Calculated properties

formula & symmetry & functional & density [g/cm³] & energy above competing phases [meV/atom] & cohesive energy [eV/atom] & states at Fermi level [per eV per atom] \\
\hline
Sc$_{2}$Hf$_{3}$O$_{3}$ & No. 194 & r2SCAN & 9.93 & 188 & 6.68 & 0.51 \\